Computed values

- Rh₄Co₅ [#139]: r²SCAN DOS near E_F (about ±0.4 eV) 0.906 states/eV per atom, degree of spin polarisation around E_F -46.28 %, largest local magnetic moment (spin contribution) 2.150 Bohr magnetons
- 15R-ZnS [#160], Zn-site Sb (site 2 of 5), 5% Sb-doped: BLYP net μ_spin per cell 0.993 Bohr magnetons, largest local magnetic moment (spin contribution) 0.251 Bohr magnetons
- LiCaBi [#62], (1 0 0) surface, film thickness 15.4 Å: HSE12s electron affinity χ 2.83 eV
- RbTaSBr4 [C2], neutral Rb interstitial, 28-atom cell: optB88-vdW net μ_spin per cell 1 Bohr magnetons, largest local magnetic moment (spin contribution) 0.316 Bohr magnetons
- CaAu₂In [#194], In-site Sn, 1 out of 8: r2SCAN+SOC DOS near E_F (about ±0.4 eV) 0.363 states/eV per atom
- LaYMo₂N₆ [#6]: WC (remark: doubtful: it includes the strain energy of another functional's geometry) YMoN₃–LaMoN₃ mixing energy (P21/m endmembers as reference) 17.25 meV per atom
- MnAu14Ge [Amm2], neutral Au vacancy (site 4 of 7), 32-atom cell: GGA-PBEsol (remark: doubtful) net μ_spin per cell 8.171 Bohr magnetons
- TaO [Pm-3m]: DFT-LDA (remark: doubtful: it includes the strain energy of another functional's geometry) ΔE_f -2.35 eV atom⁻¹
- BaAuZnIn [#160], In-site Ge, 1 out of 8: r2SCAN+SOC (remark: doubtful: it includes the strain energy of another functional's geometry) substitutional energy 0.28 eV
- TlInAl₂Po₄ [#97]: GGA-PBEsol (remark: doubtful: the cell and its end members may not have kept one structure) TlAlPo₂–InAlPo₂ mixing energy (I4/mcm endmembers as reference) 1.141 meV per atom
- LaPdSi [I41md], (110) surface, 12.0 Å film: vdW-DF2 DOS near E_F (about ±0.2 eV) 0.553 states/eV per atom
- ZrGeO₄ [#15], Ge-site Ir, 1 out of 4: vdW-DF2 net μ_spin per cell 1.001 Bohr magnetons, largest local magnetic moment (spin contribution) 0.635 Bohr magnetons
- Hf3Ta4NbC8 [Cm], neutral Ta vacancy (site 4 of 4), 48-atom cell: HISS DOS near E_F (about ±0.4 eV) 0.205 states/eV per atom
- Ru₂PtCuAl₂ [#123], (1 1 0) surface, film thickness 4.3 Å: vdW-DF-cx (remark: doubtful) DOS near E_F (about ±0.2 eV) 0.803 states/eV per atom
- Mn₂AlSi [#123], (1 1 0) surface, film thickness 4.1 Å: r2SCAN+rVV10 magnetization M 1.60 μB per atom
- HfTiTa2Ge2 [I4mm], (100) surface, 7.6 Å film: r²SCAN vacuum work function 4.20 eV
- TaTe₅ [#63], sheet, 1L: rVV10 ΔE_f 0.02 eV atom⁻¹
- MnFe₄Co₃ [#166], Mn-site Cr, 1 out of 4: r²SCAN unit-cell edge length a 8.036 Å, unit cell dimension c 4.928 Å, ⟨d_NN⟩ (dopant site, 8-fold coordination) 2.430 Å, relative change in mean atomic volume -0.434 %
- Mg₃HfTi₂N₆ [#12], (0 1 0) surface, film thickness 13.8 Å: optB88-vdW valence band maximum below the vacuum level 4.44 eV
- ZrMoN [P4/nmm], (100) surface, 4.8 Å film: r²SCAN surface energy σ 3.12 J m⁻²
- ordered NbW₀.₈Mo₀.₂ [#123], (1 1 0) surface, film thickness 4.5 Å: r²SCAN calculated band gap E_g 0.00 eV
- Sc₆TeO₁₂ [#148], Sc-site Ti, 1 out of 12: r²SCAN substitutional energy 2.08 eV
- MgMnP [#129], (1 0 0) surface, film thickness 5.6 Å: HSEsol (remark: doubtful: it includes the strain energy of another functional's geometry) surface energy σ 0.99 J m⁻²
- GaS [Cm]: r2SCAN+D3(BJ) bulk modulus K 36 GPa [measured: GaS (P63/mmc): bulk modulus = 37 GPa]
- Hf3Zr3CN5 [Pmm2], neutral N vacancy (site 5 of 5), 24-atom cell, from the pure elements: HSE (remark: doubtful: it includes the strain energy of another functional's geometry) E_form 3.19 eV
- CuAlTe₂, neutral Cu vacancy in a sheet, 36-atom supercell: GGA-PBEsol largest local magnetic moment (spin contribution) 0.061 Bohr magnetons
- H4Mn2P2SO9 [P1], middle pair: r²SCAN (remark: not the ground state; doubtful: it includes the strain energy of another functional's geometry) pair association energy (negative favors association) 0.202 eV
- AgIn₃Sn₂S₈ [#160]: v2-sregTM (remark: doubtful: the average over energy may be far from the value at the Fermi level itself, and can even change the other way) DOS near E_F (about ±0.4 eV) 0.090 states/eV per atom
- Sb2S3 [P21/m], sheet, 3 layers: r2SCAN+D3(BJ) energy of cleavage 0.41 J m⁻²
- GdAl₂Si₂ [#164], (11-20) surface, film thickness 8.3 Å: GGA-PBEsol vacuum work function 3.94 eV
- CaSn₂, (10-10) film, film thickness ~12 Å: DFT-LDA (remark: doubtful) vacuum work function 4.56 eV
- Cu₆ZnGa [#187]: DFT-LDA DOS near E_F (about ±0.4 eV) 0.288 states/eV per atom